DFT results

Ba$_3$ReN$_4$F (space group I4/mcm) by r²SCAN → calculated E$_P$ at the smallest direct gap 0.00 eV